When ZnCo2Si (No. 123) is calculated with r2SCAN meta-GGA, the volume is 10.8 Å³/atom.
We ran MS-B86bl on RbCO (Fmmm) and found that its volume is 20.3 Å³/atom.
When Sc5GeS5 (C2/m) is calculated with DFT (PBEsol), the volume is 19.1 Å³/atom.
We ran HSE06 hybrid DFT on ZnTl2F4 (No. 139) and found that its volume is 17.5 Å³/atom.
We ran DFT (PBEsol) on NiCuCoMn (No. 47) and found that its volume is 10.9 Å³/atom.
We ran r2SCAN meta-GGA on Ga3Al3AuLa (No. 99) and found that its volume is 19.7 Å³/atom.
When Ir6WMn (No. 187) is calculated with DFT (PBEsol) (remark: not the ground state), the volume is 13.9 Å³/atom.
When In2Rh3Nb (No. 123) is calculated with TM, the volume is 16.1 Å³/atom.
We ran r2SCAN meta-GGA on NbMn2Ge (No. 40) (remark: doubtful: a missing or small moment may come from starting with too little spin, or none) and found that its volume is 13.1 Å³/atom.
We ran r2SCAN meta-GGA on Y5AsSb4 (No. 139) and found that its volume is 28.9 Å³/atom.
We ran r2SCAN meta-GGA on In3NAsSb (No. 8) and found that its volume is 25.2 Å³/atom.
When Pt4Se3S (No. 221) is calculated with BEEF-vdW, the volume is 18.4 Å³/atom.